Computed values

- ordered SnSSe$_{0.5}$Te$_{0.5}$ (P3m1), -1% uniaxial strain along [0001]: PBE+D3(BJ) mean transverse normal strain 0.149 %